| formula | space group | system | observed | theory | remark | result |
|---|---|---|---|---|---|---|
| Ca3Ni2In3 | P-62m | (11-21) surface, slab: large | - | RPBE | - | ΔE_H (RPBE) -0.477 eV; CO adsorption energy using the revised PBE functional of Hammer, Hansen and Nørskov -0.96 eV; E_ads(H) − E_ads(CO) (RPBE) 0.48 eV |
| LN-type zinc tin trioxide | - | - | - | r²SCAN | - | high-frequency dielectric constant ε_∞ (r2SCAN) 4.32 |
| Bi5Fe2O12 | C2/m, #12 | (1-11)-oriented surface | - | r²SCAN | - | ionization energy 5.32 eV |
| beta-antimony(III) bromide | - | - | - | DD-r2SCANH with spin-orbit coupling | - | energy by which the lowest direct gap exceeds the band gap with the DD-r2SCANH functional 0.11 eV |
| Mn2SiO4 | Pnma | - | density = 4.1 g/cm³ (293 K) | r2SCANh | - | calculated direct band gap 3.41 eV; crystallographic density D_x 4.18 g/cm3; E_hull (compound itself excluded from the hull) -27 meV per atom |
| Cs4ZrTe4 | C2/c | - | - | HSE | - | calculated energy band gap 3.05 eV |
| Na4Sc3InSi8O24 | P2 | - | - | r²SCAN | - | shear modulus 62 GPa; Young's modulus (Y) 157 GPa |
| Y10Pb4C3 | I4/mmm | - | - | r²SCAN | - | particle elongation (Gibbs–Wulff construction) 1; particle flatness (Wulff model) 1.66; area fraction of the dominant facet family in the Wulff shape 47 %; average surface energy of the equilibrium crystal shape 0.859 J/m2; formation energy ΔE_f for a 5 nm crystallite -0.543 eV/atom; sphericity (Wulff construction) 0.82 |
| IrMn3Ta2 | R-3m, #166 | - | - | r²SCAN | - | E_form -0.30 eV/atom |
| NbO4Sr2 | I4/mmm, #139 | (001)-oriented surface | - | r²SCAN | - | surface energy per unit area 0.85 J/m2 |
| ordered W0.25Mo0.75Se2 | P-6m2, #187 | - | - | DD-r2SCANH with spin-orbit coupling | - | calculated energy band gap 1.30 eV |
| Mn2Te4Ti | C2/m, #12 | - | - | r2SCAN+rVV10 | the magnetic order is undecided | net magnetization 1.43 μB per atom |
| Ir2NbTi | P4/mmm, #123 | (101)-oriented surface | - | r²SCAN | - | surface energy per unit area 2.38 J/m2 |
| CsRbSe | P4/nmm, #129 | - | - | r2SCAN+rVV10 | - | crystallographic density D_x 3.99 g/cm3; E_hull (compound itself excluded from the hull) 33 meV per atom; atomization energy per atom 2.72 eV/atom |
| Cs4P7S28SbSc4 | P1, #1 | - | - | HSEsol | - | E_form -0.96 eV/atom |
| DyPdAl | P-62m | - | - | r²SCAN | - | crystallographic density D_x 8.33 g/cm3; E_hull (compound itself excluded from the hull) 12 meV per atom; N(E_F) 0.67 per eV per atom |
| Ba2CaO3 | P-3m1, #164 | (10-11)-oriented surface | - | r²SCAN | - | surface energy per unit area 0.56 J/m2 |
| NbW | Cmmm, #65 | - | - | r2SCAN+rVV10 | - | shear modulus 80 GPa; Young's modulus (Y) 217 GPa |
| Nb8O32RhY7 | C2, #5 | no spin | - | r2SCANh | - | atomic volume 12.1 A^3/atom |
| InNbO3 | R-3, #148 | - | - | r²SCAN | - | atomic volume 17.7 A^3/atom |
| B6Hf2Zr | P6/mmm, #191 | - | - | r²SCAN | - | net magnetization 0.00 μB per atom |
| AgCa2O6Sb | P2_1/m, #11 | - | - | r2SCAN+rVV10 | - | crystallographic density D_x 5.34 g/cm3; E_hull (compound itself excluded from the hull) 51 meV per atom; atomization energy per atom 4.77 eV/atom |
| LaMnO6SrTa | Pc, #7 | - | - | r²SCAN | - | B_0 149 GPa |
| Ga5As3Te3 | Pc | - | - | r²SCAN | - | atomic volume 26.5 A^3/atom |